Simulation summary

Calculations on Li2Ba2ZrS5 (space group C2/m, No. 12) (-0.5% isotropic strain within the (001) plane) with HSE06 yield a calculated smallest direct gap of 2.246 eV.

With PBEsol, we obtain for Na2ScMnSe4 (space group P2/m, No. 10) a formation energy of -1.1 eV per atom.

Calculations on Fr2Cs3HBr4 (space group Cm, No. 8) with optPBE-vdW yield a formation energy of -1.7 eV per atom.

With SevenNet-0 (machine-learned potential), we obtain for LaFeGe3 (space group I4mm, No. 107) (-0.75% isotropic strain within the (001) plane) an energy relative to the unstrained cell of 0.848 meV/atom and a mean in-plane stress, positive in tension of -0.954 GPa.

Calculations on Ag2LiRhH6 (space group Fm-3m, No. 225) with r2SCAN yield a formation energy of 0.0 eV per atom.

With SevenNet-0 (machine-learned potential), we obtain for Pb2LaTaO6 (space group R-3, No. 148) an elastic constant C44 of 37.51 GPa, a Poisson's ratio (Hill average) of 0.353, a longitudinal speed of sound in a polycrystal of 3.874 km/s, a transverse speed of sound in a polycrystal of 1.847 km/s and an elastic Debye temperature of 245.0 K.

Calculations on La4Pd2Zn2BC (space group I4/mmm) with r2SCAN (remark: without LO-TO splitting) yield a highest zone-center phonon of 799 cm⁻¹.

With r2SCAN, we obtain for InNiBi (space group F-43m, No. 216) a volume of 22 Å³ per atom.